Computed values

* Cu2InGaO4 [P-3m1]: PBE average electron effective mass 0.44 m_e